Calculated properties

* fluorinated m-HfO2(-111) (18.3 F/nm²), recoil ejection of HfF from the surface, outward normal recoil of the entire HfF group, E = 13.84 eV (3 Hf-O + 4 Hf-F bonds to the substrate, Hf depth 1.78 Å from the topmost atom), 1.31 nm² lateral cell, 0 K, 1 trajectory, ejected fragment = kicked atoms + ligands carried along − any that split off: r2SCAN molecular dynamics magnetic moment within the departing fragment's atomic spheres (at 15.17 fs) 0.00 μB, magnetic moment within the departing fragment's atomic spheres (at 31.23 fs) 0.00 μB, magnetic moment within the departing fragment's atomic spheres (at 47.73 fs) 0.00 μB, magnetic moment within the departing fragment's atomic spheres (at 64.85 fs) 0.00 μB, magnetic moment within the departing fragment's atomic spheres (at 85.85 fs) 0.00 μB, magnetic moment within the departing fragment's atomic spheres (at 112.85 fs) 0.00 μB